SnSiSSe3, sheet, on the lattice of SnGeSSe3 by DFT-PBEsol (remark: doubtful) => valence band maximum below the vacuum level 5.99 eV
AgCrHfS4 in P2/m, uniaxial strain ε = +1.6% along [100] by PET-OMat-S (machine-learned potential) => mean atomic volume 20.6 Å³ per atom
Al4As3Sb in Amm2 by DFT (LDA) => mean atomic volume 23.8 Å³ per atom
AuGaNI in R3m by rev-vdW-DF2 => formation energy per atom 0.13 eV/atom
Hg2ZnTe3 in C2, +1% strain along the [100] axis, no transverse cell relaxation by DFT-PBE => mean nearest-neighbor separation 2.714 angstrom, d_min(Te–first shell) 2.693 angstrom, distance from Te to its farthest first-shell neighbor 2.777 angstrom
Ta3CrVC5 in R3m by PET-OMat-S (machine-learned potential) => formation energy per atom -0.41 eV/atom
LaPd2As2 in P4/mmm by PET-OMat-S (machine-learned potential) => elastic modulus C44 12.14 GPa, νH 0.368, polycrystalline longitudinal sound velocity 3.891 km s⁻¹, aggregate shear-wave velocity VS 1.776 km s⁻¹, elastic-constant Debye temperature TD 219.5 K; vs experiment: LaPd2As2 (ThCr2Si2 type, collapsed tetragonal, I4/mmm): Debye temperature 261 K (calorimetric)
Ge4P2BrCl, sheet, +1.5% uniaxial strain in its plane, at right angles to a shortest lattice vector by DFT-r2SCAN (remark: doubtful) => valence band maximum below the vacuum level 5.56 eV
PtPdCo2 in Pmmm by DFT (LDA) => magnetic moment per atom 1.11 Bohr magnetons per atom
NiAgAl2 in R3m, biaxially strained by -3% in the (0001) plane by PW91 => DOS within ~0.2 eV of EF 0.458 states/eV per atom, mean magnitude of the group velocity on the Fermi surface 5.291 10⁵ m/s, average in-plane normal stress (+ tensile, − compressive) -7.103 GPa
WTe3O12 in Pm, in the WMo3O12 lattice by r2SCAN+rVV10 (remark: doubtful) => DOS within ~0.4 eV of EF 0.152 states/eV per atom
Ga4Al3As7 in R3m, R3m-ordered, unlike-pair fraction 14% by DFT-PBEsol => a 4.011 angstrom, unit cell dimension c 68.71 angstrom, volumetric mass density 4.603 g/cm³, mean nearest-neighbor separation 2.454 angstrom
vacancy-ordered double perovskite Cs2GeCl6 in Fm-3m by DFT-PBE (remark: without LO-TO splitting) => ω_max(Γ) 282 cm⁻¹
BeCu3O4 in P3m1 by DFT (LDA) => DOS within ~0.2 eV of EF 0.781 states/eV per atom, maximum atom-resolved spin moment 0.005 μB
HfTiS6, sheet, +2% biaxial strain in its plane by DFT-r2SCAN (remark: doubtful) => valence band maximum below the vacuum level 6.13 eV
ordered ReS0.5Se1.5 in Cm by rev-vdW-DF2 => volumetric mass density 8.721 g/cm³, mean nearest-neighbor separation 2.445 angstrom, a 14.06 angstrom, cell parameter along the b axis 3.234 angstrom, unit cell dimension c 5.904 angstrom, lattice parameter β (conventional cell) 114.5 degrees